Calculated properties

| Compound | Space group | Case | Theory | Remark | Result | measured |
|---|---|---|---|---|---|---|
| RhCo | P-6m2 | - | PBEsol | - | density of states within about 0.2 eV of the Fermi level 1.207 states/eV per atom; mean Fermi velocity 3.395 10⁵ m/s; spin polarisation near the Fermi level -4.43 %; shear modulus (Hill average) 127.2 GPa; Young's modulus (Hill average) 325.2 GPa; elastic constant C11 440.2 GPa | - |
| ZnScAlO4 | Imma | - | PBEsol | - | energy of formation -2.79 eV per atom | - |
| NbZrN2 | No. 187 | - | LAK | - | calculated band gap 0.00 eV | - |
| AgPSe2 | No. 12 | - | r2SCAN | - | calculated band gap 0.22 eV | - |
| HfTa2C3 | No. 164 | - | SevenNet-0 (machine-learned potential) | - | elastic constant C44 176.7 GPa | - |
| WSSe | No. 187 | - | PBE+D3(BJ) | - | hole mass (harmonic mean over directions) 0.703 m_e | - |
| CaPdCoP2 | No. 119 | - | PET-OMat-S (machine-learned potential) | - | shear modulus (Hill average) 61.33 GPa; Young's modulus (Hill average) 155.1 GPa; highest zone-centre vibration of the computed cell 375.0 cm⁻¹; Poisson's ratio (Hill average) 0.264; longitudinal speed of sound in a polycrystal 5.795 km/s; transverse speed of sound in a polycrystal 3.280 km/s | - |
| LuScB2S6 | No. 148 | - | PET-OMat-S+D3(BJ) (machine-learned potential) | - | volume 19.6 Å³ per atom | - |
| Te | Pm-3m | - | PBE+D3(BJ) | doubtful | energy relative to the C2/m structure -0.02 meV/atom | - |
| Co4Al3Si | No. 146 | biaxially strained by +0.8% in the (0001) plane | PBEsol | doubtful | energy relative to the unstrained cell 1.568 meV/atom; mean in-plane stress, positive in tension 2.687 GPa | - |
| CdZnSeTe | No. 156 | ε_[11-20] = +0.8%, uniaxial | r²SCAN+D3(BJ) | - | calculated smallest direct gap 1.239 eV | - |
| Pb2SbVO6 | No. 25 | ε_[010] = -1%, uniaxial | PBEsol | - | volume 13.2 Å³ per atom | - |
| HfSi5N8 | No. 6 | - | GFN1-xTB (tight binding) | - | bulk modulus 163 GPa | - |
| KNaZn2F6 | No. 225 | ε_[001] = +3%, uniaxial | LDA | doubtful | hole mass (harmonic mean over directions) 1.127 m_e | - |
| Ba3SrZr2O8 | No. 38 | uniaxial [001] strain of +3%, laterally clamped | PBEsol | doubtful | mean electron mass 0.53 electron masses | - |
| LiAuSb | No. 129 | biaxially strained by -3% in the (100) plane | r2SCAN | - | density of states within about 0.2 eV of the Fermi level 0.460 states/eV per atom; mean in-plane stress, positive in tension -2.642 GPa | - |
| CaCd2ZnO4 | P3m1 | - | PBE | - | mean electron mass 0.15 electron masses | - |
| zinc dichloride | - | sheet | HSE06@PBE | - | electron affinity 3.02 eV | - |
| WMoS3Te | No. 156 | biaxially strained by -3% in the (0001) plane | PBE+D3(BJ) | - | energy relative to the unstrained cell 29.81 meV/atom; mean in-plane stress, positive in tension -8.768 GPa | - |
| elemental phosphorus | No. 64 | - | PBE+D3(BJ) | - | density of states within about 0.4 eV of the Fermi level 0.082 states/eV per atom; highest zone-centre vibration of the computed cell 461.7 cm⁻¹ | - |
| Cd3Se2Te | No. 139 | - | PET-OMat-S (machine-learned potential) | - | energy of formation -0.40 eV per atom | - |
| SrPbHfTiO6 | No. 25 | - | PBEsol | - | hole mass (harmonic mean over directions) 0.548 m_e | - |
| TiSi | Cmmm | +2.4% biaxial strain in the (100) plane | PBEsol | - | calculated band gap 0.00 eV | unstrained TiSi (Pnma): band gap = 0 eV (metallic, no gap) |
| VMnAg5 | No. 8 | +2.25% shear, axes [010] and [001] | PBE | not the ground state | calculated band gap 0.00 eV | - |